DFT results

1. CsRb2Ir3S6 [Cm]: WC (remark: doubtful: it includes the strain energy of another functional's geometry) CsIrS2–RbIrS2 mixing energy (R3m endmembers as reference) 3.392 meV per atom
2. Pb3CdSSe3 [Imm2], -1% biaxial strain in the (001) plane: r2SCAN+rVV10 mean atomic volume 26.5 Å³ per atom
3. ZrTiSe2Te2 [P3m1], +1% uniaxial strain along [11-20]: HSE06+D3(BJ) mean atomic volume 24.3 Å³ per atom
4. rocksalt gallium nitride, +2% uniaxial strain along [001], other dimensions held: GLLB-SC calculated energy band gap 1.57 eV; vs experimental value: unstrained GaN (hexagonal): band gap = 3.4 eV (298 K, direct, approximate)